{"formula": "MnTiF6", "sg": "P-1", "xc": "MS1", "remark": "doubtful: it includes the strain energy of another functional's geometry", "ΔHf [eV/atom]": -3.14}
{"formula": "WRu₂Si", "sg": "P4/mmm", "xc": "PET-MAD-S 1.6 (machine-learned potential)", "ΔHf [eV/atom]": -0.34}
{"formula": "Pb3CdSe2Te2", "sg": "R3m", "xc": "PET-MAD-S 1.6 (machine-learned potential)", "ΔHf [eV/atom]": -0.57}
{"formula": "SrCa3Li2", "sg": "P4mm", "xc": "PET-MAD-S 1.6 (machine-learned potential)", "ΔHf [eV/atom]": 0.01}
{"formula": "Ag₂HgSnSe₂S₂", "sg": "C2", "xc": "DFT (r2SCAN)", "ΔHf [eV/atom]": -0.31}
{"formula": "MgPtCuTl", "sg": "F-43m", "xc": "DFT (r2SCAN)", "ΔHf [eV/atom]": -0.19}
{"formula": "L10 ZnPt", "xc": "DFT (r2SCAN)", "ΔHf [eV/atom]": -0.62}
{"formula": "Ni6Ge2Si", "sg": "P-62m", "xc": "hybrid DFT (HSE06)", "remark": "doubtful: it includes the strain energy of another functional's geometry", "ΔHf [eV/atom]": -0.44}